monoclinic GeSiN2O [Cm], P at the O position (next to 2 Si), substitution level 1/6 / PBE+D3(BJ) / net μ_spin per cell: 1 μB / highest spin moment of any atom: 0.286 μB
K2PtF6 [P-3], neutral K vacancy, 27-atom cell / r2SCAN meta-GGA / net μ_spin per cell: 1 μB / highest spin moment of any atom: 0.175 μB
monoclinic Al4C3 [C2/m], neutral Al vacancy (site 2 of 2), 28-atom supercell at +1.2% (11-20) epitaxial strain / DFT (PBE) (remark: doubtful) / net μ_spin per cell: 0.232 μB / highest spin moment of any atom: 0.056 μB
Cs2PdI6 [Fm-3m], Ir substituting for Pd, 1 in 4 / DFT (PBE) (remark: doubtful) / net μ_spin per cell: 0.000 μB / highest spin moment of any atom: 0.000 μB
trigonal Ga4Al2N3P3 [P3m1], S at the P position (site 1 of 3), substitution level 1/9 / DFT (PBE) (remark: doubtful) / net μ_spin per cell: 0.003 μB / highest spin moment of any atom: 0.000 μB
Fe2P-type BaI2, Te at the I position (11-fold site), 5.56% Te-doped / DFT (PBEsol) / net μ_spin per cell: 1 μB
ScAlN2 [R-3m], neutral Sc vacancy, 28-atom cell / RPBE / net μ_spin per cell: 0.981 μB / highest spin moment of any atom: 0.130 μB
monoclinic ordered Cd0.2Zn0.8Se [Cm], I at the Se position (site 5 of 5), substitution level 1/15 / r2SCAN meta-GGA (remark: doubtful: the moment doesn't fit the electron count, so bands are partly filled on this k-mesh) / net μ_spin per cell: 0.556 μB / highest spin moment of any atom: 0.023 μB
LaCuOTe [P4/nmm], Mg substituting for Cu, 12.5% Mg / DFT (PBE) (remark: doubtful: the moment doesn't fit the electron count, so bands are partly filled on this k-mesh) / net μ_spin per cell: 0.731 μB / highest spin moment of any atom: 0.028 μB
hexagonal ordered Ge1.5Si1.5N4 [P-6], neutral Si vacancy, calculated in a cell of 28 atoms / revTPSS (remark: doubtful: the moment doesn't fit the electron count, so bands are partly filled on this k-mesh) / net μ_spin per cell: 1.783 μB / highest spin moment of any atom: 0.729 μB
trigonal In3Ga2AlN6 [P3m1], neutral N vacancy (next to 4 In), calculated in a cell of 36 atoms / DFT-LDA (remark: doubtful) / net μ_spin per cell: 0.281 μB / highest spin moment of any atom: 0.065 μB
monoclinic GeSi2N4 [Pm], neutral Si vacancy (site 3 of 4), calculated in a cell of 28 atoms / DFT-LDA (remark: doubtful: the moment doesn't fit the electron count, so bands are partly filled on this k-mesh) / net μ_spin per cell: 2.663 μB / highest spin moment of any atom: 0.331 μB